Computed values

We ran DFT-PBEsol on S substituting for Si at the coincidence interface of C54 TiSi2(001) with Ru(0001) (one solute per 0.79 nm² of interface, 1:3 commensurate surface cells, twist angle 29.9°, in-plane strains of 2% and 1.4% in Ru, axes chosen so that a < b < c) (remark: not checked against measurements; an idealized interface, with no sites tried inside the Ru) and found that its energy of the solute at its most stable segregation site minus that on a substitutional site in bulk TiSi$_{2}$ is -0.15 eV.

We ran r2SCAN molecular dynamics on the recoil ejection of Ge from the surface of bare Si0.5Ge0.5(100), with buckled dimers (p(2×2)) (kick along the outward normal to the Ge atom, which has 1 Ge-Ge and 2 Ge-Si bonds to the surface and lies 0.01 Å below the highest atom, 1.22 nm² cell at 0 K, one trajectory after a recoil of 7.778 eV) and found that its surface-normal KE of Ge (t = 130.33 fs) is 0.80 eV and its surface-normal KE of Ge (t = 170.08 fs) is 0.43 eV.

We ran r2SCAN+rVV10 on Hf(OMe)4 adsorbed on Mo(110), with half a layer of O in threefold hollows (2×1) (molecular adsorption, coverage 0.89 nm⁻²) and found that its surface deformation energy is 0.56 eV, its energy cost of distorting the adsorbate from its free geometry to its adsorbed geometry is 1.66 eV, its interaction energy between the deformed adsorbate and the deformed surface is -5.07 eV and its E$_{ads}$,nl (nonlocal dispersion part of the adsorption energy) is -0.93 eV.

We ran HSE06 + transition-state theory with r2SCAN prefactors on two H sitting in one O vacancy of amorphous In-Zn oxide having In:Zn = 1:5 (mean of the values at the individual sites) (remark: a learned potential made the glass; not checked against measurements; a larger cell would probably lower r2SCAN's barrier at most sites) and found that its decimal logarithm of the per-second rate of the lowest-barrier step from two metal-bonded H to one metal-bonded H plus a hydroxyl group at 100 °C, charge 0 is -0.9, its decimal logarithm of the per-second rate of the lowest-barrier step from two metal-bonded H to one metal-bonded H plus a hydroxyl group at 250 °C, charge 0 is 3.1 and its decimal logarithm of the per-second rate of the lowest-barrier step from two metal-bonded H to one metal-bonded H plus a hydroxyl group at 400 °C, charge 0 is 5.5.

We ran RPBE ΔSCF on r2SCAN+rVV10 geometries on a C atom (bonded to 3 H and Si; one of 3 alike) of intact adsorbed SiMe3F on (0001) face of ruthenium with 25% of its hcp hollows filled by oxygen in a 2×2 superstructure (areal coverage of 0.99 per square nanometer) (remark: its lab check passed, but had no case like this; the hole is probably overscreened in this small cell) and found that its E$_{B}$(C 1s) (E$_{F}$ = 0, calibrated to one experimental line) is 284.48 eV.

We ran DFT-r2SCAN on a Ga atom (bonded to 4 O; 2.70 Å from the defect) at interstitial H (charge -1; as H on metal; nearest metals Zn at 1.6 Å, In at 2.1 Å, Ga at 2.7 Å, Zn at 2.8 Å and In at 3.2 Å) in amorphous In-Ga-Zn oxide (In:Ga:Zn = 2:1:1) (remark: not checked against measurements; a learned potential made the glass; usually not the lowest form at this charge; without the cell's charged background, about 0.2 eV higher per unit of positive charge; with the core hole its sign may differ) and found that its initial-state Ga 1s core-level binding energy shift relative to the Ga average in the defect-free film is -0.23 eV and its initial-state ΔBE(Ga 1s) vs. the same atom without the defect is 0.00 eV.

When tricarbonyl(trimethylenemethane)ruthenium adsorbed on a full inhibitor layer of acetic acid (bound by AcOH + OH* → C2H3O2* + H2O; 4.1 per nm²) on amorphous MoO3 with 4.1 OH per nm² (a model of molybdenum's native oxide) (1.46 nm² cell) is calculated with r2SCAN+rVV10 (remark: not checked against measurements; a structure isn't fully relaxed; one patch of a glass that a learned potential made; the reference layer relaxed to a lower form), the molecular adsorption energy (negative if bound) is -0.61 eV.

We ran PBE0-D3(BJ)/SMD//B3LYP-D4 with no outer waters and a literature proton hydration energy on the aqueous equilibrium [CrO3Cl]⁻ + Cl⁻ + H⁺ ⇌ [CrO2Cl2(OH)]⁻ (remark: not checked against measurements, and ωB97M-V/SMD's mean absolute error on binding constants is 8.1 log units) and found that its log_10 K (25 °C) is -8.0.